We ran PET-MAD-S 1.6 (machine-learned potential) on triclinic AgAu3Hg4Se4 (P-1, No. 2) and found that its highest Γ-point phonon frequency of the simulation cell is 225.7 1/cm.
We ran SevenNet-0 (machine-learned potential) on tetragonal Zr4CoIrPt2Cu4Al4 (I-42m, No. 121) and found that its highest Γ-point phonon frequency of the simulation cell is 280.2 1/cm and its energy of mixing ΔE_mix (reference states: Zr2IrPtCu2Al2 and Zr2CoPtCu2Al2, both in space group P-4m2) is -3.609 meV per atom.